RPBE run on transport of a substitutional Co atom with an accompanying vacancy on the Ru sublattice along the Σ3 (111)[1-10] symmetric tilt grain boundary of CsCl-prototype RuAl (remark: not checked against measurements) finished: energy change on moving the defect from bulk RuAl to the boundary (negative if energetically favourable) = -0.78 eV